Computed values

* monoclinic ZrO2 (No. 14), carbon-titanium pair (CO–TiZr), charge +1, spin 1/2, on the O site with 3 Zr at a mean 2.09 Å, about C1 symmetry, nucleus: Zr with 6 O at 2.04 to 2.28 Å and 1 C at 2.39 Å, 2.39 Å from the atom with the most spin: PBEsol on HSE06 geometries (remark: hardly checked against measurements for such a metal; this charge is never the stable one; the isotropic part lacks core polarization) ⁹¹Zr anisotropic hyperfine coupling constant b (A∥ = a + 2b) -2.32 MHz